Calculated properties

Task: estimate the PBEsol ΔSCF on r²SCAN+rVV10 geometries result for a Sc atom (in C10H10O3Sc; bonded to 6 C, and to 2 O of the surface) of the adsorbed product of the step O-Sc(C5H5)2* + O3 → O-Sc(C5H5)(C5H5O3)* (earlier: ScCp3 binds at O-H and loses Cp as CpH) on α-cristobalite SiO2(101) with 4.9 single silanols per nm² (coverage 0.61 per nm²) (remark: not checked against measurements; the product may have lower forms; less sure for a transition metal in a compound).
Answer: core-level Sc 2p3/2 binding-energy shift (relative to Sc bonded to 15 C in gaseous ScCp3) 0.04 eV